formula & symmetry & system & theory & remark & result \\
\hline
inverse spinel Zn$_{2}$SnO$_{4}$ & P4$_{1}$22 & Ni atom occupying a Zn lattice site, Wyckoff 4a site, 6-fold coordinated by O, mean neighbour distance 2.13 Å & HSE & a further charge may be stable; this method missed its lab check & highest stable charge 2 e; lowest stable charge 0.00 e \\
monoclinic ZrO$_{2}$ & P2$_{1}$/c & Ta atom occupying a Zr lattice site next to a Sc atom occupying a Zr lattice site, minimum-energy configuration at every charge state & DD-r2SCAN & not checked against measurements & relaxation volume (charge -1, Fermi level at the valence band top) -1.4 Å³; relaxation volume (charge -1, Fermi level at the conduction band bottom) -1.7 Å³ \\
O vacancy with added F near the interface of SiO$_{2}$ on the polar faces of 4H-SiC & - & d = 5.0 Å into a-SiO$_{2}$ from interface 1, 4H-SiC(0001) Si face / a-SiO$_{2}$ & r²SCAN & one site in one model; one charge is only metastable; the same calculation in HSE06 missed its lab check & transition level above valence band of 4H-SiC (0/-1) 2.68 eV \\
SiGe (F-43m) with Zn on 6.25% of the Si sites (1.5×10²¹ cm⁻³) & - & ordered alloy, periodic array of neutral dopants, at the undoped r2SCAN lattice, no spin-orbit coupling & LAK on r2SCAN geometries & not checked against measurements & shift on doping of the lowest level into which the valence band edge splits -0.765 eV; spectral weight of the lowest level into which the valence band edge splits 18 %; shift on doping of the second-lowest level into which the valence band edge splits 0.442 eV; spectral weight of the second-lowest level into which the valence band edge splits 80 % \\
reaction Rh(acac)(CO)$_{2}$* → Rh(CO)$_{2}$* + acac* on Rh(111) precovered with 7.6 CO per nm² & - & 1.57 nm² cell, acac: acetylacetonate & harmonic transition-state theory on RPBE//rev-vdW-DF2 & the barrier may be far too high, as the path may not begin at the reactant's lowest pose; the barrier may be far too high, as the top wasn't joined to the reactant; no saddle, as the path falls straight to the products; may be too fast, as any rise to the separated fragments isn't counted; the reactant is unbound in this method, so this means little & log10 of the forward rate constant in s⁻¹ (200 °C) -16.5; log10 of the forward rate constant in s⁻¹ (300 °C) -11.6; log10 of the forward rate constant in s⁻¹ (400 °C) -8.2 \\
the reaction Ni(CH2CHCH2)(Cp)* → Ni(CH2CHCH2)* + (Cp)* on Si-terminated NiSi2(111) precovered with 5.2 I per nm² & - & 1.15 nm² cell & rev-vdW-DF2 & DFT didn't follow the whole path & Ni-C distance in the transition state (breaking bond) 2.00 Å; magnitude of the transition state's imaginary frequency (rigid slab) 67 cm-1; net Bader charge on the adsorbate in the transition state -0.41 e; zero-point correction to the forward barrier -0.05 eV \\
a single Cl adatom on Ru(10-10) & - & - & transition-state theory on r2SCAN+rVV10 with PBEsol's prefactor & this method missed its lab check on barriers; the slab's magnetism may be an artefact & rate per path of hopping in the easiest direction (25 °C) 600000 s⁻¹; rate per path of hopping in the easiest direction (100 °C) 1.3e+07 s⁻¹; rate per path of hopping in the easiest direction (250 °C) 4.3e+08 s⁻¹; rate per path of hopping in the easiest direction (400 °C) 3e+09 s⁻¹ \\
Ta & Im-3m & Bi on Ta's site at the 1/2⟨111⟩ 71° mixed dislocation, Burgers vector 1/2⟨111⟩, line along ⟨111⟩, glide plane (110), one defect per 8.5 Å of line & GGA-PBEsol & - & distance from Bi to its nearest atom (in the bulk) 2.90 Å; Löwdin charge of Bi (in the bulk) 0.00 e \\
a free-standing (101) film of 6 cation layers cut from tetragonal (P42/nmc) Hf0.5Zr0.5O2 & - & indexed on a 3.6 × 3.6 × 5.2 Å cell, Hf and Zr in alternate planes, with 2 H2O taken up on each face, doped with 2 N for O and 1 O vacancy per 45 Å² cell, dopants in the middle layers & LDA on r2SCAN+rVV10 geometries & not checked against measurements; sensitive to the arrangement of H; its sign can depend on which middle layer the dopants took & change on doping in the vacuum-level step (face with the higher vacuum level before doping minus face with the lower vacuum level before doping) -0.55 eV \\
amorphous gallium-zinc oxide (2:1 Ga:Zn) & - & Ga atom (bonded to 4 O at 1.83 to 1.84 Å), quenched structure 8, no defects & r2SCAN with semicore states & such values missed their lab check; a learned potential made the glass & quadrupole coupling C_Q of ⁷¹Ga -5.8 MHz \\
reaction Ni(Me-amd)2* → Ni(CH3NC(CH3)NCH2)(Me-amd)* + H* on Al-terminated Ni2Al3(10-11) & - & Me-amd: N,N'-dimethylacetamidinate & harmonic transition-state theory on optB88-vdW//rev-vdW-DF2 & the same calculation in rev-vdW-DF2 missed its lab check on barriers; the barrier may be too low, as DFT didn't follow the whole path & log10 of the forward rate constant in s⁻¹ (200 °C) 0.7; log10 of the forward rate constant in s⁻¹ (300 °C) 3.0; log10 of the forward rate constant in s⁻¹ (400 °C) 4.5; log10 of the backward rate constant in s⁻¹ (300 °C, per site at unit coverages) -4.6; log10 of the reaction probability per collision from the gas (300 °C) 0.0 \\
Si(110), with one H on each top Si atom & - & etch step (*Si)SiCl3 → *SiCl + SiCl2(g) (SiCl2 leaving; once the site has reacted with 2 HCl), 1.25 nm² cell & r2SCAN+rVV10 & this method missed its lab check on desorption; may include the relief of strain in an etched pit; other bonds change too & desorption energy of the gaseous product 0.38 eV \\
alpha-Al$_{2}$O$_{3}$ & R-3c & N atom occupying an O lattice site next to a C atom occupying an O lattice site, charge state +2, C1 symmetry & PBEsol at r2SCAN's lattice & - & bond length C-N (at the defect) 1.409 Å \\
gaseous SnF4(NMe3) & - & name: tetrafluoro(trimethylamine)tin & binary-encounter-Bethe (BEB) theory on G0W0 levels//ωB97X-D3(BJ) & not checked against measurements & total electron-impact ionization cross section at 200 eV 15.3 Å²; total electron-impact ionization cross section at 500 eV 9.61 Å²; total electron-impact ionization cross section at 1000 eV 5.98 Å² \\
polar orthorhombic HfO$_{2}$ (space group 29) with cation-site Y at 6.25% and compensating O vacancies on 1.56% of the O sublattice & - & (111) layer under equibiaxial strain of +3%, one Hf$_{30}$Y$_{2}$O$_{63}$ special quasi-random cell, domain-wall-free polarization reversal through the tetragonal phase & r2SCAN+rVV10 & the tetragonal structure is no minimum here, so the path may pass by others & volume per cation site (at the transition state) 34.31 Å³; calculated band gap (at the transition state) 4.0 eV \\
Mn substituting for Al at the coincidence interface of Al-terminated θ-CuAl2(001) with O-terminated α-quartz SiO2(0001) & - & one solute atom per 1.08 nm², matched at 3:5 surface cells, rotated by 15°, SiO2 strained by 3.5% and -0.4% & r²SCAN & not checked against measurements; an idealized interface, with no sites tried inside the SiO2; the partner has distorted; the conductor would break within itself first; the fracture surfaces are metastable; the bare oxygen-rich face may have a lower form & free-surface segregation energy from a substitutional site in bulk CuAl2 (negative if bound) (solute on the CuAl2 fracture surface) -0.11 eV \\
one N2 molecule on free-standing monolayer h-BN with a divacancy & - & - & HSE06-D3(BJ) on r2SCAN+rVV10 geometries & r2SCAN+rVV10 missed its lab check on the few such cases measured; the molecule can also react with the sheet & adsorption energy (in its physisorption well, negative if bound) -0.114 eV \\
(110) face of rutile TiO$_{2}$ without adsorbates & - & reaction Ti(SCH3)2* + CH3SH(g) → Ti(SCH3)3* + H* (on O) at a top Ti atom (originally bonded to 5 O), cell area 1.15 nm² & rev-vdW-DF2//r2SCAN+rVV10 & not checked against measurements; a state may be metastable; sensitive to the slab's thickness & reaction energy of the ligand's uptake -0.34 eV \\
splitting of surface-bound Si$_{3}$H$_{8}$ into adsorbed SiH$_{3}$SiHSiH$_{3}$ and one hydrogen adatom on the silicon-terminated (112) face of tetragonal WSi$_{2}$ precovered with 6.4 bromine atoms per square nanometer & - & A = 1.24 nm² & harmonic transition-state theory on RPBE//rev-vdW-DF2 & the layer has a lower arrangement that the search missed; the surface itself rearranges; the layer rearranges into a higher form than its reference, and a lower one may exist & log10 of the reaction probability per collision from the gas (300 °C, if the layer doesn't block it) -25.7 \\
amorphous indium-gallium oxide (1:5 In:Ga) & - & In atom (neighbours O at 2.11, 2.14, 2.16 and 2.19 Å; H at 2.33 Å; nearest metal Ga at 2.85 Å; 2.17 Å from the defect) with the most spin in its sphere at an O vacancy with one H 2.8 Å away (charge 0; as H on metal; the missing O was bonded to 1 In and 2 Ga; the metals nearest to the vacant site are Ga at 2.1 Å, In at 2.2 Å, Ga at 2.6 Å, In at 2.8 Å and Ga at 3.2 Å) & r²SCAN & a learned potential made the glass; this form is never the stable one in HSE06 & net s spin on the atom (in its PAW sphere) 0.143 electrons; net p spin on the atom (in its PAW sphere) 0.068 electrons; net d spin on the atom (in its PAW sphere) 0.009 electrons \\
hydroxylated rutile SnO2(110), with 4.7 terminal OH and 4.7 bridging OH per nm² & - & ordered monolayer of the aminosilane C22H49NSi (O-H* + R-SiMe2(NMe2) → O-SiMe2R* + HNMe2, R = octadecyl), surface density 2.33 molecules per nm², 1 in each cell & BEEF-vdW on rev-vdW-DF2 geometries & not checked against measurements; sensitive to the slab's thickness & reaction energy per molecule (from the uncoated surface and the gas, negative if favourable) -1.67 eV \\
InAs & F-43m & in compression along [110], other stresses relaxed & r²SCAN & - & distance between the In-As neighbours that the load stretches most (at 0% compressive strain) 2.646 Å; distance between the In-As neighbours that the load stretches most (at 0.8% compressive strain) 2.645 Å; distance between the In-As neighbours that the load stretches most (at 2% compressive strain) 2.644 Å; distance between the In-As neighbours that the load stretches most (at 4% compressive strain) 2.641 Å; distance between the In-As neighbours that the load stretches most (at 6% compressive strain) 2.638 Å; distance between the In-As neighbours that the load stretches most (at 8% compressive strain) 2.634 Å \\
bare GaN(10-10) surface & - & F atom (bonded to W; F-W 1.95 Å; one of 2 alike) of intact adsorbed WF6, adsorbed at an areal density of 1.01/nm² & r2SCAN on r2SCAN+rVV10 geometries & partly dissociated, with a bond stretched by over 18% & Bader charge of F (ground state) -0.68 e \\
Be interface diffusion at the Rh(111) ∥ α-quartz SiO$_{2}$(0001) CSL interface (O-terminated) & - & near-coincidence 13:4 cell, rotated through 13.9°, SiO$_{2}$ layer under -1.5% and -1.5% in-plane strain & GGA-PBEsol & the same calculation in r2SCAN missed its lab check; an idealized interface & migration barrier of the Be interstitial or interstitialcy (along [-101]) 1.39 eV; migration barrier of the Be interstitial or interstitialcy (along [1-21]) 1.39 eV \\